Simulation summary

rhombohedral Y2Pt6CuB (R-3m) by r2SCAN -> unscreened plasma energy of free electrons 3.67 eV, least unscreened plasma energy over polarisations 3.23 eV, sunlight absorbed by an opaque piece 43 %, daylight through a 10 nm film 20 %, width of hyperbolic range 0.00 eV, mean interband ε2 from 800 to 2500 nm 33
orthorhombic Mg$_6$Au$_5$Ge (Cmmm, no. 65) by r2SCAN -> unscreened plasma energy of free electrons 6.80 eV, least unscreened plasma energy over polarisations 6.41 eV, lowest plasmon 10.09 eV, plasmonic quality −ε1/ε2 at 633 nm 2.2, sunlight absorbed by an opaque piece 14 %, daylight through a 10 nm film 24 %
orthorhombic PdPt$_{14}$Ge (Cmmm, no. 65) by r2SCAN -> unscreened plasma energy of free electrons 6.89 eV, least unscreened plasma energy over polarisations 6.09 eV, lowest plasmon 23.03 eV, plasmonic quality −ε1/ε2 at 633 nm 1.1, sunlight absorbed by an opaque piece 21 %, daylight through a 10 nm film 21 %
antiperovskite Ce$_3$AlN by r2SCAN -> unscreened plasma energy of free electrons 2.54 eV, lowest plasmon 12.24 eV, plasmonic quality −ε1/ε2 at 633 nm 0.32, sunlight absorbed by an opaque piece 43 %, daylight through a 10 nm film 32 %, mean interband ε2 from 800 to 2500 nm 39
MgNi4Zn5 (P4/mmm) by r2SCAN -> unscreened plasma energy of free electrons 5.08 eV, least unscreened plasma energy over polarisations 4.22 eV, lowest plasmon 13.67 eV, plasmonic quality −ε1/ε2 at 633 nm 0.62, sunlight absorbed by an opaque piece 35 %, daylight through a 10 nm film 34 %
tetragonal YPt$_7$Sb$_2$P$_2$ (I4/mmm, no. 139) by r2SCAN -> unscreened plasma energy of free electrons 3.93 eV, least unscreened plasma energy over polarisations 3.34 eV, lowest plasmon 16.06 eV, plasmonic quality −ε1/ε2 at 633 nm 0.01, sunlight absorbed by an opaque piece 40 %, daylight through a 10 nm film 17 %
tetragonal ZrRhCu$_2$ (I4/mmm, no. 139) by r2SCAN -> unscreened plasma energy of free electrons 4.74 eV, least unscreened plasma energy over polarisations 3.82 eV, lowest plasmon 15.12 eV, sunlight absorbed by an opaque piece 48 %, daylight through a 10 nm film 16 %, width of hyperbolic range 0.00 eV
tetragonal LaNi$_2$Ge$_2$ (P4/nmm, no. 129) by r2SCAN -> unscreened plasma energy of free electrons 4.35 eV, least unscreened plasma energy over polarisations 3.25 eV, lowest plasmon 15.28 eV, sunlight absorbed by an opaque piece 44 %, daylight through a 10 nm film 35 %, width of hyperbolic range 0.00 eV
Lu3PtAl3Si2 (P-62m) by r2SCAN -> unscreened plasma energy of free electrons 3.46 eV, least unscreened plasma energy over polarisations 3.05 eV, lowest plasmon 16.23 eV, sunlight absorbed by an opaque piece 49 %, daylight through a 10 nm film 18 %, width of hyperbolic range 0.00 eV
monoclinic Ag$_3$ZnSn (P2$_1$/m, no. 11) by r2SCAN -> unscreened plasma energy of free electrons 6.68 eV, least unscreened plasma energy over polarisations 6.13 eV, lowest plasmon 8.90 eV, plasmonic quality −ε1/ε2 at 633 nm 1.1, sunlight absorbed by an opaque piece 23 %, daylight through a 10 nm film 28 %
Ba2AgGa3 (Fmmm) by r2SCAN -> unscreened plasma energy of free electrons 2.89 eV, least unscreened plasma energy over polarisations 1.58 eV, lowest plasmon 9.69 eV, plasmonic quality −ε1/ε2 at 633 nm 0.57, sunlight absorbed by an opaque piece 47 %, daylight through a 10 nm film 51 %
hexagonal Y$_3$Pd$_3$Ag$_2$ (P6$_3$/mcm, no. 193) by r2SCAN -> unscreened plasma energy of free electrons 3.47 eV, least unscreened plasma energy over polarisations 3.05 eV, lowest plasmon 9.30 eV, plasmonic quality −ε1/ε2 at 633 nm 0.77, sunlight absorbed by an opaque piece 38 %, daylight through a 10 nm film 45 %